DFT results

DFT-r2SCAN gives DySb2Sc (No. 166) (remark: 4f moments left out) a net magnetization of 0.0 μB per atom.
r²SCAN+rVV10 predicts that Br5LiO4W2 (No. 2) has a net magnetization of 0.0 μB per atom.
DFT-r2SCAN predicts that KNaO6TaW (No. 100) has a net magnetization of 0.0 μB per atom.
r²SCANh predicts that RbK3Hg4Sb4Te10Se2 (Pm) has a net magnetization of 0.0 μB per atom.
DFT-r2SCAN gives rutile magnesium difluoride a net magnetization of 0.0 μB per atom.
r²SCANh predicts that Al2AsGa2Sb3 (No. 5) has a net magnetization of 0.0 μB per atom.
r²SCAN+rVV10 predicts that Ag2HgGeSe3S (Cm) has a net magnetization of 0.0 μB per atom.
DFT-r2SCAN predicts that K2HgGeTe4 (I-42m) has a net magnetization of 0.0 μB per atom.
DFT-r2SCAN predicts that LaTaO4 (lanthanum orthotantalate) (No. 13) has a net magnetization of 0.0 μB per atom.
DFT-r2SCAN predicts that Hf18Li5MgN24 (No. 8) has a net magnetization of 0.0 μB per atom.
DFT-r2SCAN gives AlGe2HfTa4 (No. 140) a net magnetization of 0.0 μB per atom.
r²SCAN+rVV10 predicts that Ag2Ba3Dy2O5Te2 (No. 36) (remark: 4f moments left out) has a net magnetization of 0.0 μB per atom.
r²SCAN+U gives FeAl2(PO4)3 (P-1) a net magnetization of 0.0 μB per atom.
r²SCAN+U predicts that Ba4FeO12SrW2 (No. 10) has a net magnetization of 0.0 μB per atom.
DFT-r2SCAN predicts that Au3Pt (No. 194) has a net magnetization of 0.0 μB per atom.
DFT-r2SCAN predicts that NiP (nickel monophosphide) (No. 225) has a net magnetization of 0.0 μB per atom.
DFT-r2SCAN gives Ag2GeO3 (silver metagermanate) (No. 2) a net magnetization of 0.0 μB per atom.
DFT-r2SCAN predicts that AgAlMg2 (No. 225) has a net magnetization of 0.0 μB per atom.
DFT-HSE06 gives BeTe2Zn (No. 115) a net magnetization of 0.0 μB per atom.
DFT-r2SCAN gives CN7Ta2Ti6 (No. 166) a net magnetization of 0.0 μB per atom.
DFT-PBEsol predicts that B2BeCo3Ti3 (No. 189) has a net magnetization of 0.0 μB per atom.
DFT-r2SCAN gives GeMoO4 (No. 65) a net magnetization of 0.0 μB per atom.
r²SCAN+rVV10 gives BiTe3Th2 (No. 115) a net magnetization of 0.0 μB per atom.
r²SCAN+rVV10 gives BaTe3Tl4 (No. 140) a net magnetization of 0.0 μB per atom.